DFT results

1. AlGa2InP4 (Cm), sheared by +4.5% between the [010] and [001] axes: GFN1-xTB (tight binding) energy relative to the unstrained structure 5.139 meV/atom, shear stress component 1.602 GPa
2. AlGaP2 (Cm), +3% (010) biaxial strain, out-of-plane dimension fixed: MACE-MPA-0 (machine-learned potential) energy relative to the unstrained structure 23.64 meV/atom, average in-plane stress (tensile positive) 5.719 GPa
3. TaAl5 (R-3c), +1.5% uniaxial strain along [0001]: DFT (PBE) (remark: doubtful) energy relative to the unstrained structure 2.817 meV/atom
4. Al2GaInSe6 (R3), uniaxial strain ∥ [11-20]: +2%: DFT (PBE) energy relative to the unstrained structure 2.190 meV/atom, σ_uniaxial (tensile > 0) 1.565 GPa
5. La2YAl3O9 (Cmmm), +3% biaxial strain in the (001) plane: MACE-MPA-0 (machine-learned potential) energy relative to the unstrained structure 20.96 meV/atom, average in-plane stress (tensile positive) 9.851 GPa
6. CaSrNCl (R3m), biaxially strained by +1.2% in the (0001) plane: DFT (PBE) energy relative to the unstrained structure 2.328 meV/atom, average in-plane stress (tensile positive) 1.434 GPa
7. Ru4HfSrSi4 (C2/m), biaxially strained by +1.6% in the (010) plane: PET-MAD-S 1.6 (machine-learned potential) energy relative to the unstrained structure 6.033 meV/atom, average in-plane stress (tensile positive) 3.543 GPa
8. rock-salt yttrium nitride, under uniaxial strain of -4.5% in the [110] direction, other dimensions fixed: DFT (PBEsol) energy relative to the unstrained structure 33.63 meV/atom, σ_uniaxial (tensile > 0) -17.37 GPa
9. L12 TiPt3 (Pm-3m), +1% biaxial strain in the (110) plane, other dimensions held: DFT (PBEsol) (remark: doubtful) energy relative to the unstrained structure 5.389 meV/atom
10. SnSi7C8 (P3m1), uniaxial strain ∥ [0001]: -1%: MACE-MPA-0+D3(BJ) (machine-learned potential) energy relative to the unstrained structure 1.717 meV/atom, σ_uniaxial (tensile > 0) -5.058 GPa
11. AlFeMnAs (P21), uniaxial strain ∥ [100]: -1%: PET-OMat-S (machine-learned potential) energy relative to the unstrained structure 0.698 meV/atom, σ_uniaxial (tensile > 0) -1.742 GPa
12. KBi2 (Fd-3m), +1.2% biaxial strain in the (001) plane: PBE+D3(BJ) (remark: doubtful: the k-mesh, or the interpolation on it, may be too coarse) energy relative to the unstrained structure -0.135 meV/atom, average in-plane stress (tensile positive) 0.114 GPa
13. TiHfSr2O6 (P4/mmm), biaxially strained by -2.4% in the (001) plane: DFT (PBE) energy relative to the unstrained structure 19.32 meV/atom, average in-plane stress (tensile positive) -10.25 GPa
14. GeSi5 (Cm), +1.2% biaxial strain in the (001) plane: DFT (PBEsol) energy relative to the unstrained structure 3.603 meV/atom, average in-plane stress (tensile positive) 2.165 GPa
15. Cu2MgSe2 (P-4m2), uniaxial strain ∥ [100]: -0.5%: rSCAN energy relative to the unstrained structure 0.119 meV/atom, σ_uniaxial (tensile > 0) -0.341 GPa
16. RuHfSr2O6 (P4/mbm), biaxially strained by -2% in the (001) plane: PET-MAD-S 1.6 (machine-learned potential) energy relative to the unstrained structure 11.00 meV/atom, average in-plane stress (tensile positive) -7.025 GPa
17. MoCuKN2 (P-4m2), uniaxial strain ∥ [100]: -0.5%: SevenNet-l3i5 (machine-learned potential) energy relative to the unstrained structure 0.055 meV/atom, σ_uniaxial (tensile > 0) -0.241 GPa
18. Zn4CdSSe4 (Imm2), sheared by +1.2% between the [001] and [100] axes: SevenNet-l3i5+D3(BJ) (machine-learned potential) energy relative to the unstrained structure 0.274 meV/atom, shear stress component 0.316 GPa
19. Ga2InP3 (I-4m2), uniaxial strain ∥ [100]: -2.4%: MACE-MPA-0 (machine-learned potential) energy relative to the unstrained structure 4.383 meV/atom, σ_uniaxial (tensile > 0) -2.582 GPa
20. W3MoTeSe7 (Pm), +1.5% biaxial strain in the (001) plane: GFN1-xTB (tight binding) (remark: doubtful: it relaxed to a cell whose proportions differ from the given one's by over 8%) energy relative to the unstrained structure 4.724 meV/atom, average in-plane stress (tensile positive) 2.438 GPa
21. NiCoSi2 (Pmn21), +3% (100) biaxial strain, out-of-plane dimension fixed: SevenNet-l3i5 (machine-learned potential) (remark: doubtful: it relaxed to a cell whose proportions differ from the given one's by over 8%) energy relative to the unstrained structure 25.02 meV/atom, average in-plane stress (tensile positive) 10.50 GPa
22. In2Ag2SSe3 (C2), uniaxial strain ∥ [100]: -2.25%: DFT (PBE) energy relative to the unstrained structure 1.344 meV/atom, σ_uniaxial (tensile > 0) -0.643 GPa
23. Cu3Ni3In2Sb2 (Pmm2), -3.6% biaxial strain in the (001) plane: PET-MAD-S 1.6 (machine-learned potential) energy relative to the unstrained structure 23.23 meV/atom, average in-plane stress (tensile positive) -6.409 GPa
24. InLiO (P4/mmm), +1.5% biaxial strain in the (001) plane, other dimensions held: MACE-MPA-0 (machine-learned potential) energy relative to the unstrained structure 2.536 meV/atom, average in-plane stress (tensile positive) 1.904 GPa
25. Sn2Ge5Si (P3m1), uniaxial strain ∥ [0001]: +2.25%: PET-OMat-S (machine-learned potential) energy relative to the unstrained structure 4.373 meV/atom, σ_uniaxial (tensile > 0) 2.325 GPa
26. 2H-copper gallium oxide, biaxially strained by +3% in the (0001) plane: DFT (PBE) energy relative to the unstrained structure 14.79 meV/atom, average in-plane stress (tensile positive) 6.813 GPa
27. BiMg14LiO16 (P4/mmm), biaxially strained by +2% in the (001) plane: PET-OMat-S (machine-learned potential) energy relative to the unstrained structure 6.455 meV/atom, average in-plane stress (tensile positive) 4.792 GPa
28. ZnNiZr6 (Pm-3), uniaxial strain ∥ [111]: +1.6%: PET-MAD-S 1.6 (machine-learned potential) energy relative to the unstrained structure 1.480 meV/atom, σ_uniaxial (tensile > 0) 1.447 GPa
29. GeBiSbTe4 (R3m), +1.2% uniaxial strain along [1-100]: rev-vdW-DF2 energy relative to the unstrained structure 0.687 meV/atom, σ_uniaxial (tensile > 0) 0.604 GPa
30. Sn4Se5S3 (Cm), uniaxial strain ∥ [100]: +0.5%: PET-OMat-S+D3(BJ) (machine-learned potential) energy relative to the unstrained structure 0.130 meV/atom, σ_uniaxial (tensile > 0) 0.327 GPa
31. GaAlPAs (R3m), +1% biaxial strain in the (11-20) plane: GFN1-xTB (tight binding) energy relative to the unstrained structure 1.760 meV/atom, average in-plane stress (tensile positive) 1.235 GPa
32. BaPbN2C2S2Cl2 (Pm), -2.4% uniaxial strain along [010], other dimensions held: DFT (PBEsol) energy relative to the unstrained structure 2.262 meV/atom, σ_uniaxial (tensile > 0) -1.273 GPa